DFT results

r²SCAN predicts that an O atom (bonded to 1 In, 1 Ga and 1 Zn; 3.55 Å from the defect) at an O vacancy (charge 0; the missing O was bonded to 1 In, 2 Ga and 1 Zn; nearest metals In at 1.2 Å, Ga at 1.7 Å, Ga at 2.3 Å, Zn at 2.6 Å and In at 3.6 Å) in InGaZnO4 quenched into the amorphous state at 270 K ps⁻¹ (remark: such values missed their lab check; a learned potential made the glass) has a NQCC C_Q for ¹⁷O of 4.62 MHz and a quadrupolar asymmetry of 0.07.
HSE06 on r²SCAN geometries gives an O atom (bonded to 1 In and 2 Ga; 2.72 Å from the defect) at an O vacancy holding two H (charge +2; as one H on metal and a hydroxyl; the missing O was bonded to 1 In and 2 Ga; nearest metals Ga at 1.8 Å, In at 2.1 Å, Ga at 2.2 Å, In at 3.3 Å and Ga at 3.6 Å) in amorphous indium-gallium oxide (1:2 In:Ga) (remark: such values missed their lab check; a learned potential made the glass; the structure isn't a minimum in HSE06) a NQCC C_Q for ¹⁷O of 5.45 MHz.
LAK on r²SCAN geometries gives an O atom (neighbours Ga at 1.91 Å (which has 5 O), Zn at 2.08 Å (4 O), Zn at 2.09 Å (4 O), In at 2.21 Å (6 O); 2.25 Å from the defect) at an O vacancy (charge +2; the missing O was bonded to 1 In, 1 Ga and 2 Zn; nearest metals Zn at 1.7 Å, In at 2.3 Å, Ga at 2.5 Å, Zn at 3.1 Å and Zn at 3.3 Å) in a-In–Ga–Zn–O with cation ratio In:Ga:Zn = 1:1:2 (remark: such values missed their lab check; a learned potential made the glass; includes a lasting rearrangement of the glass) a NQCC C_Q for ¹⁷O of -1.71 MHz and a quadrupolar asymmetry of 0.55.
HSE06 on r²SCAN geometries gives an O atom (bonded to 1 In, 1 Ga and 1 Zn at 1.83 to 2.19 Å) in a-In–Ga–Zn–O with cation ratio In:Ga:Zn = 1:2:1 (no defects, quench #2) (remark: such values missed their lab check; a learned potential made the glass) a NQCC C_Q for ¹⁷O of 3.71 MHz.
HSE06 on r²SCAN geometries predicts that an O atom (bonded to 3 In and 1 Zn at 1.93 to 2.26 Å) in a-In–Ga–Zn–O with cation ratio In:Ga:Zn = 5:1:3 (no defects, quench #2) (remark: such values missed their lab check; a learned potential made the glass) has a NQCC C_Q for ¹⁷O of 2.29 MHz.
r²SCAN predicts that an O atom (bonded to 3 Zn; 2.91 Å from the defect) at an O vacancy holding one H (charge -1; as H on metal; the missing O was bonded to 4 Zn; nearest metals Zn at 1.3 Å, Zn at 1.7 Å, Zn at 1.7 Å, Zn at 2.8 Å and In at 3.3 Å) in amorphous In-Zn oxide (In:Zn = 1:3) (remark: such values missed their lab check; a learned potential made the glass; it may ionize in a larger cell; metals trap two of the electrons, and in HSE06 such forms are almost never as stable as charge +1; includes a lasting rearrangement of the glass) has a NQCC C_Q for ¹⁷O of -2.75 MHz and a quadrupolar asymmetry of 0.63.
r²SCAN with semicore states gives an O atom (bonded to 2 In and 1 Ga at 1.83 to 2.14 Å) in amorphous In-Ga-Zn oxide (In:Ga:Zn = 2:2:1) (defect-free, quenched sample 5) (remark: such values missed their lab check; a learned potential made the glass; the sign means little, as η is near 1) a NQCC C_Q for ¹⁷O of 5.25 MHz.
r²SCAN gives an O atom (bonded to 2 In and 1 Ga; 2.95 Å from the defect) at interstitial H (charge -1; as H on metal; nearest metals In at 1.7 Å, Ga at 2.9 Å, In at 3.0 Å, In at 3.4 Å and In at 3.4 Å) in a-In–Ga–Zn–O with cation ratio In:Ga:Zn = 3:1:2 (remark: such values missed their lab check; a learned potential made the glass; usually not the lowest form at this charge) a NQCC C_Q for ¹⁷O of 5.48 MHz and a quadrupolar asymmetry of 0.44.
HSE06 on r²SCAN geometries predicts that an O atom (bonded to 1 Ga and 2 Zn; 2.91 Å from the defect) at an O vacancy (charge 0; the missing O was bonded to 1 Ga and 3 Zn; nearest metals Ga at 1.6 Å, Zn at 1.8 Å, Zn at 2.5 Å, Zn at 2.7 Å and Ga at 3.6 Å) in amorphous Ga-Zn oxide (Ga:Zn = 1:1) (remark: such values missed their lab check; a learned potential made the glass) has a NQCC C_Q for ¹⁷O of 5.62 MHz.
r²SCAN with semicore states predicts that an O atom (bonded to 2 In and 1 Ga at 1.83 to 2.18 Å) in amorphous In-Ga-Zn oxide (In:Ga:Zn = 4:2:3) (defect-free, quenched sample 5) (remark: such values missed their lab check; a learned potential made the glass) has a NQCC C_Q for ¹⁷O of 4.33 MHz.
HSE06 on r²SCAN geometries predicts that an O atom (bonded to 2 In and 2 Ga; 2.98 Å from the defect) at interstitial H (charge +1; as a hydroxyl; nearest metals In at 2.4 Å, In at 2.6 Å, In at 2.7 Å, Zn at 2.7 Å and In at 3.1 Å) in a-In–Ga–Zn–O with cation ratio In:Ga:Zn = 4:1:1 (remark: such values missed their lab check; a learned potential made the glass) has a NQCC C_Q for ¹⁷O of 2.46 MHz.